{"formula": "monoclinic HfO₂", "case": "complex of titanium incorporated on the hafnium sublattice and a native oxygen interstitial (Ti_Hf–Oᵢ), charge -1, spin 1/2, about C1 symmetry, nucleus: Hf with 7 O at 2.05 to 2.25 Å, 3.16 Å from the atom with the most spin", "xc": "r2SCAN on HSE06 geometries", "remark": "this charge is never the stable one; the isotropic part lacks core polarization", "Hf-177 isotropic HFCC [MHz]": -11.1, "dipolar ¹⁷⁷Hf hyperfine coupling constant T (A∥ = a_iso + 2T) [MHz]": -0.39}